Simulation summary

single Pt adatom at a close-packed step of Rh(100); transition-state theory on RPBE with PBEsol's prefactor (remark: the same calculation in r2SCAN+rVV10 missed its lab check on barriers); hopping rate per path along the step edge, at its foot, at 25 °C: 340 s⁻¹; hopping rate per path along the step edge, at its foot, at 100 °C: 34000 s⁻¹; hopping rate per path along the step edge, at its foot, at 250 °C: 6.6e+06 s⁻¹; hopping rate per path along the step edge, at its foot, at 400 °C: 1.2e+08 s⁻¹
single W adatom at a close-packed step of Ir(100); transition-state theory on PBEsol with r²SCAN+rVV10's prefactor (remark: the same calculation in r2SCAN+rVV10 missed its lab check on barriers; the adatom is metastable, as it's lower once it enters or rearranges the surface); hopping rate per path along the step edge, at its foot, at 25 °C: 2.5e-09 s⁻¹; hopping rate per path along the step edge, at its foot, at 100 °C: 4.5e-05 s⁻¹; hopping rate per path along the step edge, at its foot, at 250 °C: 3.2 s⁻¹; hopping rate per path along the step edge, at its foot, at 400 °C: 1600 s⁻¹
adsorbed Sn monomer at a type-B step (triangular microfacet) on Zn(0001); transition-state theory on r²SCAN+rVV10 (remark: this method missed its lab check on barriers); hopping rate per path along the step edge, at its foot, at 25 °C: 2.3e+09 s⁻¹; hopping rate per path along the step edge, at its foot, at 100 °C: 8.3e+09 s⁻¹; hopping rate per path along the step edge, at its foot, at 250 °C: 3.6e+10 s⁻¹
a single Au adatom at an A step (with a square microfacet) of Mg(0001); transition-state theory on r²SCAN+rVV10 (remark: this method missed its lab check on barriers; the adatom is metastable, as it's lower once it enters or rearranges the surface); hopping rate per path along the step edge, at its foot, at 25 °C: 330 s⁻¹; hopping rate per path along the step edge, at its foot, at 100 °C: 31000 s⁻¹; hopping rate per path along the step edge, at its foot, at 250 °C: 5.6e+06 s⁻¹; hopping rate per path along the step edge, at its foot, at 400 °C: 9.9e+07 s⁻¹
single Ag adatom at a close-packed step of Pt(100); transition-state theory on RPBE with r²SCAN+rVV10's prefactor (remark: the same calculation in r2SCAN+rVV10 missed its lab check on barriers); hopping rate per path along the step edge, at its foot, at 25 °C: 1e+08 s⁻¹; hopping rate per path along the step edge, at its foot, at 100 °C: 8e+08 s⁻¹; hopping rate per path along the step edge, at its foot, at 250 °C: 8.5e+09 s⁻¹; hopping rate per path along the step edge, at its foot, at 400 °C: 3.1e+10 s⁻¹
single adatom of Sn at a step of type A (square microfacet) on Hf(0001); transition-state theory on RPBE with PBEsol's prefactor (remark: the same calculation in r2SCAN+rVV10 missed its lab check on barriers; the slab's magnetism may be an artefact); hopping rate per path along the step edge, at its foot, at 25 °C: 7.3e+06 s⁻¹; hopping rate per path along the step edge, at its foot, at 100 °C: 9e+07 s⁻¹; hopping rate per path along the step edge, at its foot, at 250 °C: 1.6e+09 s⁻¹; hopping rate per path along the step edge, at its foot, at 400 °C: 7.7e+09 s⁻¹
Pd/Pd(111), single adatom at a B-type step; transition-state theory on RPBE with PBEsol's prefactor (remark: the same calculation in r2SCAN+rVV10 missed its lab check on barriers; the slab's magnetism may be an artefact); hopping rate per path along the step edge, at its foot, at 25 °C: 430000 s⁻¹; hopping rate per path along the step edge, at its foot, at 100 °C: 9.5e+06 s⁻¹; hopping rate per path along the step edge, at its foot, at 250 °C: 3.2e+08 s⁻¹; hopping rate per path along the step edge, at its foot, at 400 °C: 2.3e+09 s⁻¹
single adatom of Bi at a step of type A (square microfacet) on Ni(111); transition-state theory on RPBE (remark: the same calculation in r2SCAN+rVV10 missed its lab check on barriers); hopping rate per path along the step edge, at its foot, at 25 °C: 4.3e+07 s⁻¹; hopping rate per path along the step edge, at its foot, at 100 °C: 3.6e+08 s⁻¹; hopping rate per path along the step edge, at its foot, at 250 °C: 4e+09 s⁻¹; hopping rate per path along the step edge, at its foot, at 400 °C: 1.5e+10 s⁻¹
a single Co adatom at a close-packed step of Nb(110); transition-state theory on PBEsol (remark: the same calculation in r2SCAN+rVV10 missed its lab check on barriers; functionals disagree on its spin); hopping rate per path along the step edge, at its foot, at 25 °C: 140000 s⁻¹; hopping rate per path along the step edge, at its foot, at 100 °C: 4e+06 s⁻¹; hopping rate per path along the step edge, at its foot, at 250 °C: 1.8e+08 s⁻¹; hopping rate per path along the step edge, at its foot, at 400 °C: 1.5e+09 s⁻¹
single Fe adatom at a close-packed step of Ta(110); transition-state theory on PBEsol (remark: the same calculation in r2SCAN+rVV10 missed its lab check on barriers); hopping rate per path along the step edge, at its foot, at 25 °C: 9900 s⁻¹; hopping rate per path along the step edge, at its foot, at 100 °C: 480000 s⁻¹; hopping rate per path along the step edge, at its foot, at 250 °C: 4e+07 s⁻¹; hopping rate per path along the step edge, at its foot, at 400 °C: 4.6e+08 s⁻¹
adsorbed Mg monomer at a type-B step (triangular microfacet) on Ag(111); transition-state theory on r²SCAN+rVV10 (remark: this method missed its lab check on barriers); hopping rate per path along the step edge, at its foot, at 25 °C: 1.1e+09 s⁻¹; hopping rate per path along the step edge, at its foot, at 100 °C: 5.2e+09 s⁻¹; hopping rate per path along the step edge, at its foot, at 250 °C: 3.1e+10 s⁻¹; hopping rate per path along the step edge, at its foot, at 400 °C: 8.2e+10 s⁻¹
a single In adatom at a B step (with a triangular microfacet) of Al(111); transition-state theory on r²SCAN+rVV10 (remark: this method missed its lab check on barriers); hopping rate per path along the step edge, at its foot, at 25 °C: 1.6e+07 s⁻¹; hopping rate per path along the step edge, at its foot, at 100 °C: 1.6e+08 s⁻¹; hopping rate per path along the step edge, at its foot, at 250 °C: 2.2e+09 s⁻¹; hopping rate per path along the step edge, at its foot, at 400 °C: 9.6e+09 s⁻¹